Calculated properties

| compound | symmetry | system | theory | remark | result |
|---|---|---|---|---|---|
| ordered CaS₀.₇₅Se₀.₂₅ | P4/mmm, No. 123 | at 1 GPa | HISS | - | volume 23 A^3/atom |
| Ca4PbTeSe4 | I4/m | - | PET-OMAD-S (machine-learned potential) | - | elastic tensor component C44 20.00 GPa; νH 0.253; isotropic aggregate VP 4.156 km/s; transverse elastic wave velocity in the polycrystal 2.392 km/s; Debye temperature from elastic wave velocities 262.8 K |
| Co₂RhNi₃Mg₆ | Immm, No. 71 | -1% biaxial strain in the (001) plane | PET-MAD-S 1.6 (machine-learned potential) | without LO-TO splitting | top zone-centre optical mode 355 cm⁻¹ |
| SrSiO3 | P212121 | - | r²SCAN | without LO-TO splitting | top zone-centre optical mode 1052 cm⁻¹ |